First-principles data

tetragonal FePt$_2$Ni(100) surface (#119) (t$_{film}$ = 3.7 Å) was studied in AM05, where its magnetization M equals 1.2 μ_B/atom.
A tellurium substitutional on calcium (Te$_{Ca}$) in cubic Ca$_2$Nb$_2$O$_7$ (#227) (1/8 substitution) was studied in SevenNet-l3i5 (machine-learned potential), where its substitutional energy equals 6.2 eV.
orthorhombic YIrSn(001) surface (#62) (t$_{film}$ = 15.9 Å) was studied in HSE12s, where its E$_{vac}$ − E$_F$ equals 3.4 eV.
orthorhombic SrPdZn (#62) was studied in DFT (PBEsol), where its volume equals 22 Å³/atom.
A neutral aluminum vacancy (V$_{Al}$) in hexagonal LaPt$_3$Al$_2$ (#191) (supercell of 36 atoms) was studied in DFT (r2SCAN), where its average outward movement of the atoms coordinating the defect site equals -0.024 Å and its maximum host-atom displacement equals 0.269 Å.
Within DFT (r2SCAN), tetragonal PtNi$_2$ (#141) is found to have a magnetization M of 0.7 μ_B/atom.
Within optB88-vdW, orthorhombic LaPtGa$_2$(001) surface (#63) (t$_{film}$ = 8.6 Å) is found to have a density of states within about 0.2 eV of the Fermi energy of 0.951 states/eV per atom.
tetragonal VRh$_2$Ga(100) surface (#139) (t$_{film}$ = 5.9 Å) was studied in DFT (r2SCAN), where its E$_{vac}$ − E$_F$ equals 4.5 eV.